DFT results

Formula & Space group & Method & Remark & Result \\
\hline
La$_{3}$Au$_{2}$Si$_{3}$ & Cmcm & r2SCAN & - & unscreened intraband plasma energy 2.10 eV; minimum Drude plasma frequency over polarization directions 1.65 eV; energy of the lowest-lying plasmon 13.13 eV; percentage of solar radiation absorbed by an opaque slab 51 %; visible transmittance T$_{vis}$ at a film thickness of 10 nm 29 %; spectral width of the hyperbolic regime 0.00 eV \\
Rh$_{5}$IrIn$_{6}$ & P2/m & r2SCAN & - & unscreened intraband plasma energy 4.99 eV; minimum Drude plasma frequency over polarization directions 4.24 eV; energy of the lowest-lying plasmon 11.93 eV; percentage of solar radiation absorbed by an opaque slab 45 %; visible transmittance T$_{vis}$ at a film thickness of 10 nm 31 %; spectral width of the hyperbolic regime 0.00 eV \\
TiIrGa5 & P4/mmm & r2SCAN & metallic, and in good metals electrons carry most of the heat & Pugh's ratio B/G 2.97; longitudinal sound velocity v$_{L}$ 4.54 km s⁻¹; shear wave velocity 2.19 km s⁻¹; mean sound velocity v$_{m}$ 2.46 km s⁻¹; Debye temp. 290 K; κ$_{min}$ 0.78 W/(m K) \\
HfZnAl & P$\bar{6}$m2 & r2SCAN & - & R at λ = 450 nm 45 %; R at λ = 550 nm 47 %; R at λ = 633 nm 49 %; R at λ = 650 nm 50 % \\
Cs$_{4}$ThMo$_{4}$O$_{16}$ & P2/c & HSE06 & - & calculated bandgap 5.15 eV \\
Mg$_{3}$IrCu & Cmcm & r2SCAN & - & occupation n_5d per Ir atom 8.8; centre of gravity of the occupied Ir 5d states with respect to the Fermi energy -2.32 eV; occupation n_3d per Cu atom 9.8; centre of gravity of the occupied Cu 3d states with respect to the Fermi energy -3.14 eV \\
Ti3NiRu2 & P4/mmm & r2SCAN & - & DOS at E$_{F}$ 0.45 per eV per atom \\
Bi$_{2}$Cu$_{2}$ScO$_{4}$S$_{2}$ & I4/mmm & r²SCAN+rVV10 & - & shortest Bi–O bond length 2.20 Å; shortest Sc–O bond length 2.26 Å; shortest Cu–S bond length 2.33 Å \\
Sb$_{2}$Te$_{5}$ & C2/m & HSE06 & - & calculated minimum direct energy gap 0.73 eV; calculated band gap with SOC 0.48 eV; calculated lowest direct energy gap with spin–orbit effects 0.59 eV \\
NaCoCrSe$_{3}$ & P2$_{1}$/m & r2SCAN & - & Co magnetic moment -2.27 μ_B; Cr magnetic moment 2.87 μ_B \\
CaRh$_{2}$PdC & P4/mmm & r2SCAN & - & small-sphere absorption in water over the 400–700 nm range 17 μm²/μm³; small-sphere absorption in water over the 700–1350 nm range 4.4 μm²/μm³ \\
Mn$_{3}$Fe$_{2}$ & R$\bar{3}$m & r2SCAN & - & mean atomic volume 13.5 Å³/atom \\
ZnBeSe$_{2}$ & I$\bar{4}$2d & r2SCAN & - & occupation n_3d per Zn atom 10; occupied Zn 3d band centre relative to the VBM -6.36 eV; occupation n_4p per Se atom 4.8; occupied Se 4p band centre relative to the VBM -2.59 eV \\
Cs$_{2}$YbMgBi$_{2}$ & P$\bar{4}$m2 & r²SCAN+rVV10 & - & effective mass of conduction electrons within the a–b plane 0.37 mₑ; electron effective mass along the c axis 0.64 mₑ \\
Tb$_{2}$AuAl$_{6}$Si$_{4}$ & R$\bar{3}$m & r2SCAN & metallic, and in good metals electrons carry most of the heat & Pugh's ratio B/G 1.74; longitudinal sound velocity v$_{L}$ 5.60 km s⁻¹; shear wave velocity 3.19 km s⁻¹; mean sound velocity v$_{m}$ 3.54 km s⁻¹; Debye temp. 391 K; κ$_{min}$ 0.92 W/(m K) \\
LaRuAl$_{5}$ & P4/mmm & r2SCAN & - & dip position in the reflection spectrum 580 nm; dip reflectance 45 % \\
In6WO12 & R-3 & r2SCAN & - & elastic tensor component C$_{15}$ 6.4 GPa \\
CuCrV$_{4}$O$_{12}$ & C2 & r²SCAN+U & - & m$_{e}$* (19° from c*) 5.1 mₑ; electron effective mass m$_{e}$* at 19° from a 8.2 mₑ; electron effective mass along b 14 mₑ \\
La$_{2}$AgAlS$_{5}$ & Cmc2$_{1}$ & r²SCAN+SOC & - & spin splitting of the valence band 0.00 meV; CB spin splitting 0.00 meV \\
V$_{3}$MoMn$_{4}$ & Pmmm & r2SCAN & - & small-sphere absorption in water over the 400–700 nm range 9.2 μm²/μm³; small-sphere absorption in water over the 700–1350 nm range 5.7 μm²/μm³ \\
Cm$_{4}$BCl$_{5}$ & C2/m & HSE06 & - & calculated bandgap 0.00 eV \\
Ba$_{6}$TeSe$_{2}$S$_{3}$ & C2/m & r²SCAN+rVV10 & - & occupation n_5p per Ba atom 6.0; occupied Ba 5p band centre relative to the VBM -12.16 eV; occupation n_5s per Te atom 1.8; occupied Te 5s band centre relative to the VBM -9.04 eV; occupation n_5p per Te atom 5.4; occupied Te 5p band centre relative to the VBM -0.76 eV \\
TlReCl$_{6}$ & C2/c & r²SCAN+rVV10 & - & μ$_{0M}$ 0.11 T; degree of spin polarisation at the Fermi energy 100 % \\
Na$_{2}$LiScCl$_{6}$ & R3 & r²SCAN shifted to the HSE06 gap & - & refractive index for 589 nm light polarised normal to the c axis 1.72; refractive index at 589 nm for light polarized along c 1.73 \\